Computed values

- PdCoB2 in P2_1/m, monoclinic: PET-OMat-S (machine-learned potential) (remark: without LO-TO splitting) highest zone-center phonon frequency 930 cm⁻¹
- Sr3ScNbO7 in I4mm: SevenNet-l3i5 (machine-learned potential) lowest optical phonon at the zone centre (negative if imaginary) -121.5 cm⁻¹
- PtAu in R-3m: r2SCAN volume 16 Å³ per atom
- titanium nickelide in Pmma, orthorhombic, at a pressure of 9 GPa: TPSS density of states within about 0.2 eV of the Fermi level 1.023 states/eV per atom, mean Fermi velocity 2.825 10⁵ m/s, enthalpy relative to the CsCl type structure -33.75 meV/atom